First-principles data

[BLYP] LiClO4 in Pnma: E_form = -0.44 eV per atom; vs lab value: formation enthalpy -384 kJ/mol (orthorhombic, 298 K)
[HSE06] Zn2In2S5 in R3m, #160: E_form = -0.72 eV per atom